We ran r2SCAN on a Ti<sub>4</sub>Cd<sub>2</sub>N(110) slab [Fd-3m] and found that its surface energy is 1.39 J m-2.